Computed values

Within DFT-PBEsol, Zr2VIn3 (R-3m) is found to have a lowest optical phonon at the zone centre (negative if imaginary) of 34.64 cm⁻¹.

Within WC, SrZn3 (R-3m) is found to have a density of states within about 0.2 eV of the Fermi level of 0.492 states/eV per atom and a mean Fermi velocity of 6.680 10⁵ m/s.

BaHOI (P6_3mc) was studied in HISS+SOC, where its calculated band gap equals 5.0 eV.

Within DFT-PBEsol, NbB4 (Immm) (on the lattice of CrB4) is found to have a density of states within about 0.2 eV of the Fermi level of 0.239 states/eV per atom.

LiAuH2 (R-3m) (-3% uniaxial strain along [11-20], other dimensions held) was studied in PBEsol+D3 (remark: without LO-TO splitting), where its top optical phonon equals 2034 cm⁻¹.

CsRb4Cl5 (Immm) was studied in PET-OMAD-S (machine-learned potential), where its bulk modulus equals 16 GPa.

CsBe4As3 (P4/mmm) was studied in DFT-PBEsol (remark: doubtful), where its static permittivity equals 16.

Mg3Sc2Fe (P4/mmm) was studied in LAK, where its volume equals 21 Å³ per atom.

Within WC, ZnCd2S3 (Cmc2_1) (remark: doubtful: it includes the strain energy of another functional's geometry) is found to have an energy of formation of -0.7 eV per atom.

TiAu4Al (Cmmm) was studied in MACE-MPA-0 (machine-learned potential), where its bulk modulus equals 162 GPa.

RbAgSb2S4 (C2) (on the lattice of RbKSb2S4) was studied in DFT-r2SCAN (remark: doubtful: a control may not isolate what it is meant to, or may not be quite as described), where its mean distance to the nearest neighbour equals 2.573 Å and its mean distance from the Ag site to its 6 nearest neighbours equals 3.267 Å.

K2LiSb (F-43m) was studied in DFT-HSE06, where its energy of formation equals -0.4 eV per atom.

Within DFT-PBEsol, Mg5ZnTe2SSe3 (P1) is found to have a mean electronic relative permittivity of 5.436 and a long-wavelength refractive index (mean over directions) of 2.332.

Within DFT-HSE06, Ca2AuGa3 (Cm) is found to have an elastic Debye temperature of 288.8 K.

C (Fd-3m) (+1.12% shear strain between [001] and [110]) was studied in DFT-PBEsol (remark: without LO-TO splitting), where its top optical phonon equals 1321 cm⁻¹. Experiment gives unstrained C (diamond, Fd-3m) a highest zone-centre phonon of 1332 cm⁻¹ (single crystal, Raman).

Within BEEF-vdW, CuAl (Pm-3m) (+2.4% biaxial strain in the (001) plane, other dimensions held) (remark: doubtful) is found to have an energy relative to the unstrained cell of 7.963 meV/atom.

NaLaOsH6 (F-43m) was studied in DFT-PBEsol, where its lowest optical phonon at the zone centre (negative if imaginary) equals 137.7 cm⁻¹, its mean electronic relative permittivity equals 5.460, its long-wavelength refractive index (mean over directions) equals 2.337 and its birefringence (extraordinary less ordinary index) equals 0.000.

Within DFT-r2SCAN, RbBaSrO6Br (R3m) (on the lattice of RbBaSrO6I) is found to have a static permittivity of 12.

Within DFT-PBEsol, Zr4TiZn (P4/mmm) is found to have a density of states within about 0.2 eV of the Fermi level of 1.148 states/eV per atom, a shear modulus (Hill average) of 32.14 GPa, a Young's modulus (Hill average) of 87.29 GPa, an elastic constant C11 of 146.0 GPa, an elastic constant C12 of 60.29 GPa and an elastic constant C13 of 95.98 GPa.

Within AM05, TiTaSi2 (P2/m) (remark: doubtful: it includes the strain energy of another functional's geometry) is found to have an energy of formation of -0.3 eV per atom.

Within DFT-PBEsol, Au3Cu5 (Cmmm) (-1.2% biaxial strain in the (001) plane) is found to have a volume of 13 Å³ per atom.

Within WC, ordered GaP0.8Sb0.2 (I-4m2) (remark: doubtful: it includes the strain energy of another functional's geometry) is found to have an energy of formation of -0.3 eV per atom.

Within PET-OMAD-S (machine-learned potential), BaSnS2 (Pm) is found to have a lowest optical phonon at the zone centre (negative if imaginary) of 63.68 cm⁻¹.

Within sX-LDA, LiYS2 (P-3m1) is found to have a volume of 20 Å³ per atom.

ordered NbS0.75Se1.25 (P3m1) (+2.4% uniaxial strain along [1-100]) was studied in DFT (LDA), where its calculated band gap equals 0.0 eV.

Within DFT-PBEsol, Mn2FeCoAs8 (C2/m) is found to have a mean distance from Fe to its 6 nearest neighbours of 2.346 Å and a mean distance from Co to its 6 nearest neighbours of 2.360 Å.

CsK2Cu3As2 (R-3m) was studied in PBEsol+D3, where its mean electron mass equals 0.27 electron masses.

Within PET-OMAD-S (machine-learned potential), ordered In0.75Ga0.25Bi (I-42m) is found to have a volume of 36 Å³ per atom.

Within DFT-r2SCAN, MgRh5 (R32) (-2.4% biaxial strain in the (0001) plane) is found to have a lattice constant a of 4.613 Å, a lattice constant c of 13.30 Å, a density of 10.95 g/cm³, a mean distance to the nearest neighbour of 2.656 Å, a shortest distance from Mg to its first shell of neighbours of 2.664 Å and a longest distance from Mg to its first shell of neighbours of 2.699 Å.

BaPbTi3O8 (Cm) was studied in SevenNet-l3i5 (machine-learned potential), where its volume equals 15 Å³ per atom.

RbSrCaO6I (R3) (at 5 GPa) was studied in DFT-r2SCAN, where its lowest optical phonon at the zone centre (negative if imaginary) equals 99.22 cm⁻¹, its mean electronic relative permittivity equals 3.100, its long-wavelength refractive index (mean over directions) equals 1.761 and its birefringence (extraordinary less ordinary index) equals 0.008.

Within DFT-r2SCAN, AuInAg2 (P4/mmm) (on the lattice of AuInSn2) is found to have a density of states within about 0.2 eV of the Fermi level of 0.377 states/eV per atom.